Calculated properties

When monoclinic CsHfAsS in #11 is calculated with HSE06 hybrid DFT, the calculated bandgap is 0.7 eV.